We ran DFT (r2SCAN) on the (001) facet of ZrF4 (zirconium tetrafluoride) (No. 14) (thickness t = 7.7 Å) and found that its electron affinity χ is 5.06 eV.
We ran DFT (r2SCAN) on the (100) facet of K2HgGeSe4 (No. 121) (thickness t = 15.9 Å) and found that its electron affinity χ is 3.80 eV.
We ran HSE03 on a freestanding sheet of 2H-vanadium diselenide (No. 194) (thickness 1 layer) (remark: doubtful: this k-mesh is coarse for a metal) and found that its electron affinity χ is 5.42 eV.
When the (010) facet of Ba2BiNbO6 (barium bismuth niobium oxide) (No. 12) (thickness t = 12.0 Å) is calculated with DFT (PBEsol), the electron affinity χ is 2.60 eV.
When the (10-11) surface of CaSnO3 (R-3) (13.6 Å film) is calculated with DFT (r2SCAN), the electron affinity χ is 2.52 eV.
When the (101) facet of Hg2SiTe4 (No. 121) (thickness t = 16.7 Å) is calculated with DFT (PBEsol), the electron affinity χ is 4.13 eV.
We ran r²SCAN+D3(BJ)-ATM+SOC on the (11-20) facet of Na2ThF6 (sodium thorium fluoride) (No. 162) (thickness t = 8.4 Å) and found that its electron affinity χ is 1.58 eV.
When the (11-20) facet of SrFeO6I (No. 149) (thickness t = 10.4 Å) is calculated with DFT (PBEsol) (remark: not the ground state), the electron affinity χ is 5.59 eV.
We ran hybrid DFT (HSE06) on the (010) surface of LaPTe (Pnma) (4.0 Å film) and found that its electron affinity χ is 4.36 eV.
When the (001) facet of Mn2CuAs2O8 (No. 2) (thickness t = 6.2 Å) is calculated with r²SCAN+rVV10, the electron affinity χ is 5.83 eV.
We ran DFT (r2SCAN) on the (100) surface of GeSi2 (P21/m) (11.0 Å film, hydrogen-capped) and found that its electron affinity χ is 3.62 eV.
When the (101) facet of BaGd2PdO5 (barium gadolinium palladium oxide) (No. 127) (thickness t = 8.7 Å) is calculated with HSE03, the electron affinity χ is 2.77 eV.